Simulation summary

[r2SCAN] Co8Ga3Mn4Si in Pm-3m, no. 221: shear modulus = 112 GPa, Young's modulus E = 284 GPa
[r2SCAN] chalcopyrite-type GeP2Zn: ε_∞ (r2SCAN) = 10.55; vs experiment: electronic permittivity 10.07 (chalcopyrite)
[r2SCAN] B2C2Ca in I4/mcm, no. 140: atomic volume = 11 A^3/atom
[r2SCAN+rVV10] F9KTe2 in P-1, no. 2, (001) face: surface energy σ = 0.2 J/m²
[HSE06] Cd2Cs3HgLa3Se9 in Cmcm, no. 63: calculated electronic band gap = 2.8 eV
[r2SCAN] Fe2Ge3 in R-3c: D_calc = 7.04 g/cc, formation energy with respect to competing phases = 243 meV/atom, cohesive energy = 3.99 eV atom⁻¹, total DOS at the Fermi energy = 0.70 per eV per atom
[r2SCAN] La4Si3 in I-43d, no. 220: D_calc = 5.21 g/cc, formation energy with respect to competing phases = -18 meV/atom, cohesive energy = 5.01 eV atom⁻¹, total DOS at the Fermi energy = 0.03 per eV per atom
[HSE06] NbNi2ScSn2 in R3m, no. 160: calculated min. direct gap = 1.35 eV, bandgap calculated with spin–orbit coupling (SOC) = 0.59 eV
[r2SCAN] Nb6PdPt in Pm-3, no. 200, (221) face: surface energy σ = 2.6 J/m²
[r2SCAN] Ni2Si3 in P63/mmc, no. 194: shear modulus = 72 GPa, Young's modulus E = 189 GPa
[G₀W₀@r2SCAN] Li2C2H2N10·3H2O in P-1, no. 2: calculated E_g^QP (G₀W₀) = 7.08 eV
[PBEsol] Th3P4-type La3Te4: D_calc = 7.13 g/cc, formation energy with respect to competing phases = -17 meV/atom, total DOS at the Fermi energy = 0.89 per eV per atom
[HSE06] S4Te2Zr3 in C2/m, no. 12: calculated min. direct gap = 0.75 eV, bandgap calculated with spin–orbit coupling (SOC) = 0.41 eV, D_calc = 4.21 g/cc, formation energy with respect to competing phases = 6 meV/atom
[optB86b-vdW] SnTe5 in P2/m, no. 10: D_calc = 6.49 g/cc, formation energy with respect to competing phases = 39 meV/atom, total DOS at the Fermi energy = 0.50 per eV per atom
[the study of a defect (r2SCAN+rVV10, along one configuration coordinate)] MgHgTe2 in R3m, Cs on Mg's site: full width at half maximum of the defect emission at 300 K = 0.31 eV, HR factor of the defect = 16.8
[r2SCAN+rVV10] SrSc4Si5O17 in P21/m: atomic volume = 12 A^3/atom
[r2SCAN+rVV10, against HSE06's band edges] AsMgPSn in I212121, no. 24, Ge replacing As: donor ionization energy = 1.58 eV, acceptor ionization energy = 0.79 eV, deepest defect transition level, from the nearer of the VBM and CBM = 0.79 eV
[r2SCAN] NbTe4Zr4 in I4/m, no. 87: atomic volume = 25 A^3/atom
[r2SCAN] Ba2LaO3 in Immm, no. 71, interstitial He atom: binding energy of an extra helium atom to the host lattice = -1.19 eV, excess volume of the cell with one added He atom over the pristine cell = 7.0 Å^3, ΔM_tot of the cell on adding one He atom = 0.00 Bohr magnetons
[r2SCAN] AlPt2Y in P63/mmc, no. 194: atomic volume = 19 A^3/atom
[r2SCAN] PrFe4B4 in P42/n (remark: 4f moments left out): largest atom-resolved magnetic moment = 1.85 Bohr magnetons, spontaneous magnetization = 0.00 T, absolute spin polarisation at the Fermi level = 0.00 %, magnetic energy difference ΔE = E_other − E_FM (lowest-energy other order) = -119 meV per magnetic atom
[r2SCAN] Sr6CaSn(BO3)6 in R-3, (11-20) surface (remark: about 1.4 eV more on a face of like energy): EA (semi-local DFT) = -0.33 eV, E_vac − E_VBM (semilocal DFT) = 4.42 eV
[PBEsol] Ni5SbTe2 in I4/mmm, no. 139: compression modulus = 52 GPa
[PBEsol] Ba7Cu16HoO16 in I-42m, no. 121: D_calc = 6.38 g/cc, formation energy with respect to competing phases = 78 meV/atom, total DOS at the Fermi energy = 0.11 per eV per atom
[the study of doping limits (r2SCAN, against HSE06's band edges)] GaNO2Zn2 in P63mc, no. 186: p-type doping limit relative to the valence band maximum = 2.15 eV, CBM energy minus n-type Fermi-level pinning energy = -0.72 eV
[r2SCAN+rVV10] HoSe2Tl in R-3m, no. 166: atomic volume = 28 A^3/atom
[r2SCAN] InSb2Te in P4/mmm, no. 123, (100) face: H2O adsorption energy ΔE_ads in the molecular state from r2SCAN = -0.19 eV
[r2SCAN] Er3In3Rh2 in P-62m, no. 189, (21-31) face: surface energy σ = 1.2 J/m²
[r2SCAN+rVV10] YZr4N4 in C2/m, (201) surface: surface energy σ = 1.8 J/m²
[r2SCAN+rVV10] GdTe6Th in Pm, no. 6: D_calc = 6.96 g/cc, formation energy with respect to competing phases = 93 meV/atom, cohesive energy = 4.23 eV atom⁻¹, total DOS at the Fermi energy = 0.60 per eV per atom
[r2SCAN] Gd3Ni6Si2 in Im-3m, (110) surface: r²SCAN ΔE_ads(H) = -1.236 eV, energy of adsorption of CO (r²SCAN meta-GGA) = -2.64 eV, r2SCAN adsorption energy of H relative to that of CO = 1.40 eV
[r2SCAN+rVV10] Pr3SiS2 in Immm, (103) surface: vacuum work function = 3.0 eV